Ti6CN2 in P42/mnm, (001) surface, 13.7 Å film by mBEEF -> density of states within about 0.2 eV of the Fermi level 0.686 states/eV per atom